Crystal; Symmetry; Case; Theory; Lowest optical phonon at the zone centre (negative if imaginary) [cm⁻¹]
2H-WSe2; -; -; rVV10; 20.95
Ti2N2IBr; Pmm2; -; PBE+D3(BJ); 48.23
HgZnTe2; P3m1; +0.5% uniaxial strain along [0001]; DFT (PBEsol); 22.13
TaN; P6_3mc; -; DFT (r2SCAN); 86.42
1T-TaS2; -; -; PBE+D3(BJ); 226.0
CaScSi; P4/nmm; -; MACE-MPA-0 (machine-learned potential); 111.2
Zr8CN7; C2/m; -; DFT (PBE); 121.6
InN; -; +2.25% shear strain between [11-20] and [0001]; DFT (PBE); 83.87
Ca2TiNbO6; P4/mmm; -; MACE-MPA-0 (machine-learned potential); -114.9
CdHgS2; P-4m2; +4.5% shear strain between [110] and [001]; Stillinger-Weber (force field); 102.2
TaW2MoSe8; Pmm2; -; GFN1-xTB (tight binding); 18.77
Cu2PtNi; P3m1; -; SevenNet-0 (machine-learned potential); 58.00